Simulation summary

* O in a subsurface interstitial site below the mixed Si–Ti terminated (131) face of C54-phase TiSi₂, axes a < b < c, the most weakly bound atom of an adsorbed layer of 5.4 O atoms/nm² (4 per cell), with the others left on the surface, most stable site 2.15 to 4.3 Å deep: rev-vdW-DF2 O local vibrational mode (LVM) frequency, lowest of three, host frozen 230 cm⁻¹, ν_mid(O) (middle of 3 modes, fixed host) 535 cm⁻¹, frequency ν of the stiffest of the three localized O modes with the host held fixed 578 cm⁻¹
* one additional O atom incorporated in an amorphous Cu₅₀Zr₅₀ matrix, single cell, lowest-energy configuration, local environment Zr (2.19, 2.23, 2.27, 2.30, 2.41, 2.46 Å): r²SCAN (remark: a learned potential made the glass) ν_min of the three O modes (host fixed) 286 cm⁻¹, ν_2 of O (fixed host, ν_1 ≤ ν_2 ≤ ν_3) 369 cm⁻¹, frequency of the highest of three localized O vibrations with the host held fixed 445 cm⁻¹
* transition-state structure for O diffusing into ZrSi₂(021) (Si termination), axes c < a < b, the most weakly bound atom of an adsorbed layer of 9.8 O atoms/nm² (6 per cell), with the others left on the surface, between its most stable site up to 2.58 Å deep and that 2.58 to 5.16 Å deep: rev-vdW-DF2 O vib. freq. (fixed host, lower of 2 modes ⊥ to path) 362 cm⁻¹, higher frequency of the two O modes orthogonal to the reaction coordinate in a rigid host 533 cm⁻¹
* O adatom on the stepped Rh(211) surface, weakest-bound of 4 O_ads per cell (5.6 nm⁻²), lowest-energy site, the rest coadsorbed: rev-vdW-DF2 O local vibrational mode (LVM) frequency, lowest of three, host frozen 234 cm⁻¹, ν_mid(O) (middle of 3 modes, fixed host) 359 cm⁻¹, frequency ν of the stiffest of the three localized O modes with the host held fixed 482 cm⁻¹
* one additional O atom incorporated in an amorphous Ta₃₉Al₁₄N₄₇ matrix, in one cell, at the highest saddle of the easiest endless path, with nearby atoms Al 1.90, Al 1.94, Ta 1.99 Å away: r²SCAN (remark: a learned potential made the glass; no mode is imaginary here, as the unstable one also moves the host) ν_min of the three O modes (host fixed) 231 cm⁻¹, ν_2 of O (fixed host, ν_1 ≤ ν_2 ≤ ν_3) 525 cm⁻¹, frequency of the highest of three localized O vibrations with the host held fixed 596 cm⁻¹
* O/W(100) penetration TS, 1.2 oxygen atoms nm⁻², on the path linking the energetically preferred shallow (≤ 2.15 Å) and deeper (2.15–4.3 Å) subsurface positions: rev-vdW-DF2 O vib. freq. (fixed host, lower of 2 modes ⊥ to path) 306 cm⁻¹, higher frequency of the two O modes orthogonal to the reaction coordinate in a rigid host 820 cm⁻¹
* one additional O atom incorporated in an amorphous NbN matrix, individual cell, minimum-energy site, local environment: Nb at 2.09, 2.15, 2.25, 2.39 Å: r²SCAN (remark: a most stable site has a host atom moved to another place, and a lower one may have been missed; a learned potential made the glass) ν_min of the three O modes (host fixed) 249 cm⁻¹, ν_2 of O (fixed host, ν_1 ≤ ν_2 ≤ ν_3) 360 cm⁻¹, frequency of the highest of three localized O vibrations with the host held fixed 548 cm⁻¹